Computed values

crystal	system	theory	remark	vacuum potential energy step change from the unmodified surface, relative to the deep-slab potential [eV]
F-bearing a-HfO2 + 5.0 HF(ads)/nm² in a rearranged geometry	surface area of 1.20 nm² per cell	RPBE//r2SCAN+rVV10	a rebuilt layer, which a real surface needn't reach; one patch of a glass that a learned potential made	-0.28